## rhombohedral LiSr3TaO6 [R-3c], neutral lithium-on-tantalum antisite defect, supercell of 44 atoms
DFT-r2SCAN results
average outward relaxation of the first-neighbor shell around the defect: 0.031 Å
largest atomic shift in the host crystal: 0.217 Å

## Cd4ZnTe5 [I-4m2], neutral Cd vacancy (site 2 of 2), 30-atom cell
DFT-r2SCAN results
average outward relaxation of the first-neighbor shell around the defect: -0.211 Å
largest atomic shift in the host crystal: 0.256 Å

## quartz (SiO2) [P3_121], neutral oxygen vacancy, supercell of 27 atoms
DFT-PBEsol results
average outward relaxation of the first-neighbor shell around the defect: -0.323 Å
largest atomic shift in the host crystal: 0.681 Å

## monoclinic HfGe2Si3N8 [C2/m], neutral germanium-on-silicon antisite defect (4-fold site), supercell of 56 atoms
DFT-r2SCAN results
average outward relaxation of the first-neighbor shell around the defect: 0.088 Å
largest atomic shift in the host crystal: 0.094 Å

## monoclinic Zr3Nb4N7 [Cm], neutral zirconium vacancy (site 3 of 3), supercell of 42 atoms
DFT-r2SCAN results
average outward relaxation of the first-neighbor shell around the defect: 0.066 Å
largest atomic shift in the host crystal: 0.249 Å

## monoclinic ordered In0.25Al0.75N [P2_1], neutral aluminum-on-indium antisite defect, supercell of 32 atoms
DFT-HSE06 results
average outward relaxation of the first-neighbor shell around the defect: -0.198 Å
largest atomic shift in the host crystal: 0.206 Å

## monoclinic ordered Sn0.25Si0.25Ge0.5 [Pm], neutral tin vacancy (next to 3 Ge and 1 Sn), supercell of 32 atoms
DFT-r2SCAN results
average outward relaxation of the first-neighbor shell around the defect: -0.375 Å
largest atomic shift in the host crystal: 0.517 Å

## Ga4N3As [Pm], neutral N vacancy (site 4 of 6), 32-atom cell
DFT-r2SCAN results
average outward relaxation of the first-neighbor shell around the defect: -0.064 Å
largest atomic shift in the host crystal: 0.347 Å

## TaWV2S8 [P3m1], neutral W-on-V antisite (site 2 of 2), 36-atom cell
rev-vdW-DF2 results
average outward relaxation of the first-neighbor shell around the defect: 0.037 Å
largest atomic shift in the host crystal: 0.042 Å

## monoclinic Sr5AgO6 [C2/m], neutral oxygen vacancy (site 1 of 2), supercell of 36 atoms
DFT-r2SCAN results
average outward relaxation of the first-neighbor shell around the defect: 0.163 Å
largest atomic shift in the host crystal: 0.212 Å

## orthorhombic IrAsTe [Pmn2_1], neutral arsenic vacancy, supercell of 24 atoms
DFT-r2SCAN results
average outward relaxation of the first-neighbor shell around the defect: 0.021 Å
largest atomic shift in the host crystal: 0.263 Å

## cubic Zr6BiSb [Pm-3], neutral bismuth-on-antimony antisite defect, supercell of 32 atoms
DFT-r2SCAN results
average outward relaxation of the first-neighbor shell around the defect: 0.049 Å
largest atomic shift in the host crystal: 0.051 Å